Simulation summary

Pnma dinickel silicide (001) with an Im-3m tungsten(110) overlayer, lattice match 3 | r2SCAN+rVV10 | work of separation 4.79 J/m² | shortest distance across 2.43 Å | contact potential 0.456 eV
Ni(001) on In2O3(01−12) (corundum structure) | r2SCAN+rVV10 (remark: this method failed a lab check: a work of adhesion's change between two substrates) | work of separation 2.32 J/m² | work of adhesion (at most twice the metal's surface energy) 2.32 J/m² | contact angle 102 degrees
Pnma dinickel silicide (001) with an I4/mcm Cr5B3(101) overlayer | r2SCAN+rVV10 | work of separation 4.74 J/m² | shortest distance across 1.99 Å | contact potential 0.271 eV
I4/mmm Pr2O2Te(101) on P63/mmc MoTe2(0001) | r2SCAN+rVV10 | work of separation 0.421 J/m² | shortest distance across 3.37 Å | interface dipole -1.14 eV